| Formula | Space group | Case | Functional | Remark | Result |
|---|---|---|---|---|---|
| KAsO2 | Pbcm | -1% biaxial strain in the (100) plane | SCAN | - | calculated band gap 3.98 eV |
| tetragonal Ca4 O5 Zn1 | I4/mmm, no. 139 | uniaxial strain ∥ [001]: -3% | PBE | - | mean transverse strain 0.841 % |
| tetragonal C2 Ta1 Ti1 | P4/mmm, no. 123 | - | PBE | - | volume 10.8 Å³ per atom |
| orthorhombic Nb1 P2 Ta1 | Pmm2, no. 25 | uniaxial strain ∥ [010]: -1% | PBE | doubtful | density of states within about 0.2 eV of the Fermi level 0.104 states/eV per atom |
| WMoS4 | P-6m2 | -3% biaxial strain in the (0001) plane | PET-OMAD-S+D3(BJ) (machine-learned potential) | - | energy relative to the unstrained cell 30.69 meV/atom; mean in-plane stress, positive in tension -10.50 GPa |
| Ga1 In3 Te4 | - | nanosheet, both in-plane lattice constants changed by +3% | LDA | - | mean electron mass 0.13 electron masses |
| tetragonal Ba2 Ca1 O9 Ti3 | P4/mmm, no. 123 | (001) in-plane biaxial strain of +1.5%, no out-of-plane cell relaxation | SevenNet-0 (machine-learned potential) | - | energy relative to the unstrained cell 6.744 meV/atom; mean in-plane stress, positive in tension 5.479 GPa |
| trigonal Al1 Ga3 In2 Sb6 | P3m1, no. 156 | - | SevenNet-l3i5 (machine-learned potential) | - | energy of formation -0.12 eV per atom |